Simulation summary

We ran DFT-r2SCAN on BaBiSbSe$_2$ [Cm] and found that its ΔH$_f$ is -0.96 eV atom⁻¹.

We ran DFT-r2SCAN on Ba$_2$LaTi$_3$H$_3$O$_6$ [P$\bar{3}$m1] and found that its maximum local moment m$_{max}$ is 0.68 μB, its μ_0M_s is 0.00 T, its absolute spin polarisation at the Fermi level is 0.00 % and its energy of the lowest non-ferromagnetic order relative to the ferromagnetic state is -35 meV per magnetic atom.

When Bi$_4$O$_7$ [Cmcm] is calculated with DFT-r2SCAN, the net spin moment is 0.00 μB per atom.

We ran HSE06+D3 on N$_2$SeS$_2$Cl [Pbca] and found that its calculated electronic band gap is 2.03 eV.